Simulation summary

Compound	Space group	Functional	Lattice contribution to the thermal conductivity along a at 300 K (Boltzmann transport, r2SCAN functional) [W/(m K)]	b-axis lattice thermal conductivity at 300 K from the Boltzmann transport equation with r2SCAN [W/(m K)]	c-axis phonon thermal conductivity κ_ph at T = 300 K (Boltzmann transport equation, r²SCAN meta-GGA) [W/(m K)]	r2SCAN BTE mean free path Λ_50 at 50% thermal conductivity accumulation at 300 K [nm]	Average lattice thermal conductivity κ_L at 300 K without isotope scattering (Boltzmann transport equation, r2SCAN) [W/(m K)]	r2SCAN BTE 4ph share of heat-carrying phonon scattering at T = 300 K [%]
zinc-blende BePo	F-43m	r²SCAN	48.73	48.73	48.73	151.4	48.73	12.0
monoclinic AsMg₂P₃Si₂	C2	r²SCAN	19.07	18.42	21.05	186.6	20.23	6.4
triclinic Bi₄O₇	P1̄	r2SCAN+rVV10	1.32	1.06	1.64	12.8	1.34	19.2
triclinic PSe₄Y	P1̄	r2SCAN+rVV10	2.25	1.79	0.68	27.0	1.60	7.2
Ra3Lu4O9	R-3	r²SCAN	1.75	1.75	1.97	9.8	1.83	12.8
rhombohedral C₃N₆Sc₂	R3̄c	r²SCAN	3.96	3.96	5.76	13.2	4.56	43.4
rhombohedral B₂O₆Sr₃	R3̄c	r²SCAN	1.32	1.32	1.21	1.8	1.38	26.3
tetragonal Ag₂SiTe₄Zn	I4̄	r²SCAN	1.28	1.28	1.20	60.2	1.27	23.5
monoclinic CoNbO₄	C2/m	r²SCAN	23.53	31.18	24.09	103.6	26.27	2.5
orthorhombic CaNb₂O₄	Pbcm	r²SCAN	34.63	11.46	32.09	68.7	26.56	3.1
tetragonal Al₂GeS	I4̄2d	r2SCAN+rVV10	17.51	17.51	17.98	177.7	18.42	7.2
rhombohedral GeO₃Zr	R3̄	r2SCAN+rVV10	8.48	8.48	2.19	59.4	6.44	5.9
spinel CdCo₂O₄	-	r²SCAN	20.42	20.42	20.42	60.8	20.82	2.8
tetragonal AlBCu₂Se₄	I4̄	r²SCAN	4.85	4.85	5.37	113.4	5.11	9.0
warwickite-type BGaMgO₄	-	r²SCAN	6.31	10.36	7.26	33.7	8.14	6.5
CaTeO4	Pbcn	r²SCAN	4.97	4.24	7.74	53.3	5.73	3.4